DFT results

cubic HfNi4Hg (#216); PBEsol; density of states within about 0.2 eV of the Fermi level 0.694 states/eV per atom; shear modulus (Hill average) 85.25 GPa; Young's modulus (Hill average) 223.6 GPa; elastic constant C11 290.7 GPa; elastic constant C12 150.8 GPa; elastic constant C44 97.30 GPa
monoclinic RuNiCo4 (#12), on the lattice of RuIrCo4; BEEF-vdW; density of states within about 0.2 eV of the Fermi level 1.422 states/eV per atom; spin polarisation near the Fermi level -59.86 %; largest spin moment on one atom 1.934 μB
monoclinic Bi4Sb3Se (#6), on the lattice of Bi4As3Se; r2SCAN; density of states within about 0.2 eV of the Fermi level 0.407 states/eV per atom
monoclinic Nb2Se3 (#11), +3.6% biaxial strain in the (100) plane; GFN1-xTB (tight binding); density of states within about 0.2 eV of the Fermi level 1.208 states/eV per atom; mean in-plane stress, positive in tension 3.715 GPa
Zr2MnFeIr2Al2 (P-4m2); rVV10; density of states within about 0.2 eV of the Fermi level 0.688 states/eV per atom; spin polarisation near the Fermi level -81.75 %; shear modulus (Hill average) 79.57 GPa; Young's modulus (Hill average) 208.5 GPa; elastic constant C11 296.9 GPa; elastic constant C12 113.2 GPa
rhombohedral VSeS (#166), on the lattice of TaSeS; rev-vdW-DF2; density of states within about 0.2 eV of the Fermi level 0.537 states/eV per atom; spin polarisation near the Fermi level 34.34 %; largest spin moment on one atom 1.082 μB
hexagonal BaHgSn (#194); r2SCAN (remark: doubtful); density of states within about 0.2 eV of the Fermi level 0.084 states/eV per atom
hexagonal ScPdSn (#189), -1% uniaxial strain along [0001]; WC; density of states within about 0.2 eV of the Fermi level 0.359 states/eV per atom